Computed values

Ni2Ti (#227), -0.8% uniaxial strain parallel to [001] / EAM (force field) / lowest zone-centre optic mode frequency (negative when imaginary) 81.23 1/cm
Al6PAs5 (#21), (001) biaxial strain, ε = -1.5% / DFT-PBEsol (remark: without LO-TO splitting) / ω_max(Γ) 420 1/cm
Ca2PdPtN2 (Pmmm) / SevenNet-l3i5 (machine-learned potential) / volume 16.8 Å³ per atom
TiTa2CN2 (P3m1) / optB86b-vdW / magnetic moment 0.10 μB per atom
Al2GeSe (#122) / DFT-PBEsol / volume 23.6 Å³ per atom
Ga2Al2P2AsSb (#25) / MN15-L (remark: doubtful) / mh* (harmonic average over directions) 0.359 m_e
Cs2GeF2Cl4 (I4/mmm) / SevenNet-l3i5 (machine-learned potential) / formation energy from the elements -1.89 eV atom⁻¹
Hf2Pd3Ag (P4mm) / HSEsol+SOC / volume 16.8 Å³ per atom
Pt3Ru (#221) / DFT-PBEsol / volume 14.6 Å³ per atom
Ti2SnO (#65) / RPA@r2SCAN / formation energy from the elements -1.25 eV atom⁻¹
GaAl3P3Sb (Cm), at 4 GPa / DFT-HSE06 / volume 21.5 Å³ per atom
Sc4YLa3S12 (#6) / DFT-PBEsol / mh* (harmonic average over directions) 0.447 m_e / modulus of rigidity (Hill average) 36.67 GPa / E_VRH 95.35 GPa / Poisson's ratio (Hill) 0.300 / polycrystalline longitudinal elastic wave velocity vl 5.588 km/s
Ni2TiMg (#225) / PET-OMat-S (machine-learned potential) / formation energy from the elements -0.30 eV atom⁻¹
ZnBeTe2 (#160), (0001) biaxial strain, ε = +3% / PET-OMAD-S (machine-learned potential) / average κL at 300 K 18.58 W m-1 K-1 / lattice thermal conductivity perpendicular to the c axis at 300 K 19.13 W m-1 K-1 / lattice thermal conductivity parallel to c (300 K) 17.47 W m-1 K-1 / directionally averaged lattice thermal conductivity at 300 K without isotope scattering 19.95 W m-1 K-1
Zn5CaTe6 (#156) / EV93 / ε∞ (isotropic average) 7.131 / mean long-wavelength refractive index 2.670
Sn2GeC9 (P3m1) / r2SCAN+rVV10 / density of electronic states g(E) within roughly 0.4 eV on either side of the Fermi level 0.164 states/eV per atom